Simulation summary

[r²SCAN+D3(BJ)] Sn2S3Te (space group No. 156), neutral tellurium vacancy, relative to the pure elements, supercell of 24 atoms: defect formation enthalpy ΔHf = 0.6 eV
[r2SCAN meta-GGA] Mo2CuAl9 (space group No. 149), neutral carbon interstitial defect, relative to the pure elements, supercell of 36 atoms: defect formation enthalpy ΔHf = 1.0 eV
[HSE06 hybrid DFT] TiGeO4 (space group No. 8), neutral hydrogen interstitial defect, relative to the pure elements, supercell of 36 atoms (remark: doubtful: it includes the strain energy of another functional's geometry): defect formation enthalpy ΔHf = 0.4 eV
[DFT (PBEsol)] V6Ge2P (space group No. 157), neutral germanium-on-vanadium antisite (13-fold site), relative to the pure elements, supercell of 27 atoms: defect formation enthalpy ΔHf = 1.9 eV
[DFT (PBEsol)] SnGe5 (space group No. 25), neutral germanium vacancy (site 7 of 7), 24-atom simulation cell, Sn-rich chemical potentials: defect formation enthalpy ΔHf = 2.0 eV
[BEEF-vdW] HfAuAl (space group No. 194), neutral gold self-interstitial, relative to the pure elements, supercell of 36 atoms (remark: doubtful: it includes the strain energy of another functional's geometry): defect formation enthalpy ΔHf = 3.6 eV
[r2SCAN meta-GGA] Ba3Al2Sn3 (space group No. 11), neutral tin-on-aluminum antisite, relative to the pure elements, supercell of 32 atoms: defect formation enthalpy ΔHf = 0.0 eV
[HSE06 hybrid DFT] NaSrTa2O6 (space group No. 65), neutral oxygen self-interstitial, relative to the pure elements, supercell of 30 atoms (remark: doubtful: it includes the strain energy of another functional's geometry): defect formation enthalpy ΔHf = -1.0 eV